Calculated properties

We ran BEEF-vdW on rescaled rev-vdW-DF2 geometries on interstitial Cl just below the surface of Mo/Si-terminated tetragonal MoSi₂(110) (Cl areal density 1.9 nm⁻², energetically preferred site between 2.15 and 4.3 Å deep) (remark: the same calculation in rev-vdW-DF2 missed its lab check on pure metals; metastable, as a structure with a displaced host atom lies over 1 eV lower) and found that its E_abs of Cl (gas ref. HCl − 0.5 H₂, exothermic negative) is 8.45 eV and its energy relative to the Cl adatom is 9.76 eV.
When La on the Zr site complexed with Y on the Hf site in HfZrO₄ in No. 7 (polar orthorhombic phase, Hf and Zr in alternate (001) planes, charge -1, spin 1/2, about C1 symmetry, nucleus: Y with 7 O at 2.19 to 2.31 Å, part of the defect, 4.5 Å from the atom with the most spin) is calculated with PBEsol on HSE06 geometries (remark: this charge is never the stable one; the isotropic part lacks core polarization), the A_iso(⁸⁹Y) is -0.11 MHz and the axial component b of the ⁸⁹Y hyperfine tensor (where A∥ = a + 2b) is -0.08 MHz.
When substitutional Ga complexed with Li in an interstitial position in diamond-cubic Ge (at the measured lattice, charge 0, C3v symmetry, local vibrational mode: the 2nd highest of 2, 2-fold degenerate) is calculated with r²SCAN, the mode kinetic energy fraction on the defect Li is 0.79, the fraction of the mode's kinetic energy on a Ge atom 2.56 Å from the defect's Li atom (largest fraction among 3 such atoms) is 0.05, the 2nd largest fractional contribution to the mode kinetic energy among the 3 Ge neighbours 2.56 Å away from the Li of the defect is 0.05 and the mode KE fraction on one Ge at 2.56 Å from defect Li (3rd highest of 3 values) is 0.05.
When Ir diffusion by exchange with a vacancy in VN in No. 187 (occupying the V lattice site, associated with a missing V atom) is calculated with r²SCAN, the net Bader charge of the Ir atom in the transition state is 0.69 e, the Ir magnetic moment at the saddle point is 0.03 μ_B, the transition-state relaxation volume is 6.5 Å3, the d_min(Ir-N) at the TS is 2.02 Å and the d_min(Ir-V) at the TS is 2.62 Å.
When the band of the Si-N stretch of NH2 bonded to Si (4 modes per cell) at the reacting site before the step N-H* + MoO2Cl2 → N-MoO2Cl* + HCl on 2×1-reconstructed (100) face of silicon with each row consisting of identically oriented NH₂–Si–Si–H dimers (A_cell = 1.2 nm²) is calculated with rev-vdW-DF2 (remark: not checked against measurements), the out-of-plane IR intensity per cell is 38 km/mol.
We ran DD-r²SCAN on Au on the Ga site in monoclinic Ga₂O₃ (on Ga bonded to 6 O at 2.00 Å on average, magnetization 1 μB per cell at charge +1 and 0 μB per cell at charge 0) (remark: the host also self-traps holes; such values missed their lab check) and found that its vertical photoluminescence energy for hole capture at charge 0 is 1.44 eV and its vertical photoionisation energy for hole release from charge state +1 is 3.88 eV.
When Co on Al's site in alpha-Al2O3 in R-3c (charge -2, spin 1, about C3 symmetry, nucleus: Al with 6 O at 1.80 to 2.08 Å, 2.72 Å from the atom with the most spin, mean of 3 alike) is calculated with r²SCAN on HSE06 geometries (remark: the isotropic part lacks core polarization), the isotropic ²⁷Al HFCC is -1.14 MHz and the b(²⁷Al) = (A_∥ − A_iso)/2 is 0.92 MHz.
When a Zn atom (bonded to 4 O; 2.92 Å from the defect) at an O vacancy (charge +2; the missing O was bonded to 2 In and 2 Zn; nearest metals Zn at 2.3 Å, Zn at 2.4 Å, In at 2.4 Å, In at 2.7 Å and Zn at 2.9 Å) in amorphous indium-zinc oxide (1:5 In:Zn) is calculated with LAK on r²SCAN geometries (remark: such values missed their lab check; a learned potential made the glass), the C_Q(⁶⁷Zn) is -15.7 MHz.
When La on the Hf site complexed with Sn on the Hf site in monoclinic HfO₂ in No. 14 (charge -1, atom: Sn with 6 O at 1.97 to 2.14 Å, part of the defect) is calculated with PBEsol ΔSCF on r²SCAN geometries (remark: such values missed their lab check, which had only other elements), the Sn 3d core-level shift with respect to Sn_Hf in the 0 charge state is -0.26 eV.
We ran PBEsol ΔSCF on r²SCAN+rVV10 geometries on a C atom (in C6H18N3Sn; bonded to 3 H and N; one of 6 alike) of the adsorbed product of the step O-H* + Sn(NMe2)4 → O-Sn(NMe2)3* + HNMe2 on In₂O₃(111) (bixbyite, hydroxylated, bridging OH: 3.4 nm⁻²) (θ = 0.56 nm⁻²) (remark: not checked against measurements; the product may have lower forms) and found that its ΔE_B(C 1s) vs. gas-phase Sn[N(CH3)2]4 (C bonded to 3 H and N) is -0.96 eV.
When an O atom (in C3H11AlNO3; bonded to O and Al; accepting an H bond from O) of the adsorbed product of the step O-AlH2(NMe3)* + O3 → O-AlH(NMe3)(OOOH)* (earlier: AlH3(NMe3) binds at O-H and loses H as H2) on α-cristobalite SiO2(101) with 4.9 single silanols per nm² (coverage 0.61 per nm²) is calculated with HSE06 ΔSCF on r²SCAN+rVV10 geometries (remark: its lab check passed, but had no case like this; the product may have lower forms; less sure, as electrons probably drifted into a level that the hole pulls down), the O 1s core ionization energy (relative to the vacuum level of the surface with no adsorbate, calibrated using one experimental peak) is 539.01 eV and the O 1s chemical shift referenced to the substrate's own O 1s line is 1.06 eV.
When the bond scission of adsorbed CH₃C(CH₃)NCCH₃ that gives CH₃C(CH₃)N* and CH₃C* on the Al-terminated (100) surface of NiAl is calculated with optB88-vdW//rev-vdW-DF2 (remark: the same calculation in rev-vdW-DF2 missed its lab check; a structure isn't fully relaxed), the intrinsic activation energy of the surface step, from the adsorbed reactant is 0.72 eV.
We ran optB88-vdW//rev-vdW-DF2 on Si₂Cl₆ on Si-terminated CoSi₂(111) pre-covered with 2.7 EtCp nm⁻² (lateral cell area: 1.49 nm²) (remark: the same calculation in rev-vdW-DF2 missed its lab check on clean surfaces; the clean surface's cell may differ in width) and found that its ΔE_ads relative to the clean surface (positive = weaker adsorption) is 0.03 eV.
When Cl_S-doped cubic ZnS (F-43m) at 3.12% S-site occupancy (8.0×10^20 cm^-3) (regularly spaced neutral dopants, constrained to the pristine r2SCAN cell, no SO coupling) is calculated with LAK on r²SCAN geometries (remark: not checked against measurements), the valence-band shift ΔE_v relative to the undoped crystal, aligned at the host cores is -0.060 eV, the band-unfolding weight of the VBM state is 97 %, the proportion of the VBM wavefunction residing on Cl is 0.6 %, the doping-induced conduction band edge shift (aligned at the host cores) is -0.095 eV, the Bloch spectral weight of the CB edge is 98 % and the Cl contribution to the conduction band minimum is 1.9 %.
When an O atom (bonded to 2 Ga; to 3 Ga without the defect; 2.60 Å from the defect) at an O vacancy holding two H (charge 0; as two H on metals; the missing O was bonded to 2 Ga and 1 Zn; nearest metals Ga at 1.8 Å, Ga at 2.4 Å, Zn at 2.6 Å, Ga at 3.0 Å and Ga at 3.6 Å) in amorphous multicomponent oxide with In, Ga and Zn cations in a mole ratio of 1:4:1 is calculated with LAK on r²SCAN geometries (remark: such values missed their lab check; a learned potential made the glass; includes a lasting rearrangement of the glass), the ¹⁷O QCC (C_Q) is -4.42 MHz.
When F at the Cu/α-Al₂O₃ coincidence phase boundary, (111) plane of Cu against the Al-terminated (0001) plane of α-Al₂O₃ (most stable solute position, Γ = 1/0.72 atoms/nm², 13:4 interface supercell, twisted by 13.9°, Al₂O₃ lattice strained -4.2% and -4.2%) is calculated with r²SCAN (remark: an idealized interface, with no sites tried inside the Al2O3), the distance from the F solute to the nearest Al atom is 1.71 Å, the distance from the F solute to the nearest Cu atom is 2.02 Å, the Q_Bader(F solute) is -0.88 e and the volume of the Voronoi polyhedron around the F solute is 12.0 Å3.